At the r2SCAN+U level, olivine-type CaFeSiO₄ (remark: the magnetic order is undecided) shows a largest atomic moment of 3.52 μB, a magnetisation of 0.53 T and a lead of parallel spins over the best other order of -1 meV per magnetic atom.
At the r2SCAN+rVV10 level, rhombohedral MnSn₂Se₄ (R-3m) shows a largest atomic moment of 4.23 μB, a magnetisation of 0.00 T, a size of the spin polarisation at Fermi level of 0.00 % and a lead of parallel spins over the best other order of -9 meV per magnetic atom.